DFT results

compound & space group & case & theory & result \\
\hline
ZnAu2Sc2In3 & #115 & - & DFT (r2SCAN) & ΔE_f -0.45 eV per atom \\
CrTaSiC3 & #156 & on the lattice of TaMoSiC3 & hybrid DFT (HSE06) & calculated band-gap energy 0.00 eV \\
Mo2V & #139 & - & hybrid DFT (HSE06) & volume per atom 14.5 Å³/atom \\
ordered Mg0.5Cd0.5Cu & #225 & - & hybrid DFT (HSE06) & ΔE_f -0.09 eV per atom \\